{"compound": "CaFH", "space_group": "F-43m", "system": "(110)-oriented surface, t_film = 5.8 Å", "method": "PBEsol", "remark": "doubtful: it includes the strain energy of another functional's geometry", "surface energy [J/m2]": 0.63}
{"compound": "C3HfNbTa", "space_group": "I4mm", "method": "MACE-MPA-0 (machine-learned potential)", "lowest optical phonon at the zone centre (negative if imaginary) [cm⁻¹]": 124.4}